Calculated properties

V_O with added Cl near the a-SiO2/a-InGaZnO4 interface, within non-crystalline InGaZnO4, 1.3 Å from interface no. 1 | HISS (remark: one site in one model; not checked against measurements) | binding energy of Cl relative to a free Cl atom (positive if bound), charge state +1 before and after binding: 4.13 eV | chlorine binding energy (positive when bound, relative to the free atom) for EF at the bottom of the conduction band of amorphous InGaZnO4: 3.25 eV